Simulation summary

r2SCAN+rVV10 run on monoclinic YSeO3F [P21/m] finished: calculated smallest direct gap = 4.385 eV
HSE06 hybrid DFT run on cubic Ca3GeO5 [P-43m] finished: calculated smallest direct gap = 4.154 eV, hole mass (harmonic mean over directions) = 2.090 m_e, shear modulus (Hill average) = 31.98 GPa, Young's modulus (Hill average) = 86.92 GPa, elastic constant C11 = 127.8 GPa, elastic constant C12 = 90.27 GPa